Simulation summary

At the r2SCAN level, S at a substitutional site neighboring Sb at a substitutional site in diamond cubic silicon (net magnetization 0 μB (q = +1), 1 μB (q = 0)) (remark: it has rearranged away from the named sites; depends on the cell's size; this method missed its lab check) shows a transition level above valence band (+1/0) of 0.72 eV and a transition level below conduction band (+1/0) of 0.06 eV.
According to DD-PBE0, Cl on O's site in amorphous InGaZnO4 (cooled at 270 K/ps) (at an O site originally bonded to Zn at 1.89 Å, Zn at 1.95 Å, Zn at 2.10 Å, In at 2.17 Å) (remark: a learned potential made the glass; not checked against measurements; one site in one model; includes a lasting rearrangement of the glass) has a Fermi level, counted upwards from the conduction band minimum, at which the ion takes two electrons and parts into a neutral O vacancy and a distant ion (charge +1) of 0.47 eV.
According to r2SCAN+rVV10, the band of the C-O stretch of CO bonded to Ni (one mode per cell) at the reacting site after the step Ni(CO)4 → Ni(CO)3* + CO* on bare Ru(0001) surface (lateral cell size 1.0 nm²) (remark: not checked against measurements; the product may have lower forms) has an infrared intensity (per cell, field normal to the surface) of 350 km/mol.
According to rev-vdW-DF2, the band of the bend of CH bonded to two C and Ru (mixed with the C-C stretch of CH bonded to two C and Ru; umbrella of CH3 bonded to C; the highest in wavenumber of 5 such; 2 modes per cell) at the reacting site after the step O-H* + Ru(EtCp)2 → O-Ru(EtCp)* + EtCpH on OH-terminated α-Al2O3(0001) with 15.3 bridging OH nm⁻² (lateral cell size 1.4 nm²) (remark: not checked against measurements; the product may have lower forms) has an infrared intensity (per cell, field normal to the surface) of 0.3 km/mol.
At the HSE06 on r2SCAN geometries level, a Ga atom (bonded to 4 O; 3.06 Å from the defect) at interstitial H (charge -1; as H on metal; nearest metals Ga at 1.5 Å, Zn at 2.8 Å, Zn at 2.9 Å, Ga at 3.1 Å and Ga at 3.2 Å) in amorphous oxide of Ga and Zn in the atomic ratio 1:1 (remark: such values missed their lab check; a learned potential made the glass; usually not the lowest form at this charge) shows a quadrupole coupling C_Q of ⁷¹Ga of -21.8 MHz.
At the LAK ΔSCF on r2SCAN geometries level, an Al atom (bonded to 4 O at 1.73 to 1.81 Å; 3.4 Å into the amorphous Al2O3 from the electrode's outer plane) in a stack of a-Al2O3 between two TaN(001) contacts (remark: atoms' shifts narrowly missed their lab check; one small model of the interface; the stack has a lower, rebuilt form; the oxide's binding energies are probably too high) shows a core-level Al 2p binding energy (from the Fermi level, calibrated to one measured line) of 76.22 eV.
At the HSE06 on r2SCAN+rVV10 geometries level, monoclinic (P21/c) Hf0.5Zr0.5O2 with Er on 6.25% of the cation sites and compensating vacancies on 1.56% of the O sites (clamped to the polar phase's (111) plane at 0% biaxial strain, in its own lowest orientation, one quasi-random Hf15Zr15Er2O63 cell) (remark: not checked against measurements; the monoclinic phase is strongly distorted; 4f levels left out) shows a highest filled level relative to the polar Pca21 film's (aligned at the anions) of -0.08 eV and a lowest empty level relative to the polar Pca21 film's (aligned at the anions) of 0.43 eV.
According to HSE06 ΔSCF on r2SCAN geometries, Mg replacing Si neighboring a Na interstitial in alpha-quartz silica [P3221] (charge -1, atom: O with 1 Si at 1.56 Å, 1 Mg at 1.93 Å and 1 Na at 2.14 Å, 1.9 Å from the defect) (remark: such values missed their lab check) has a core-level O 1s binding-energy shift (relative to the perfect crystal) of -3.12 eV.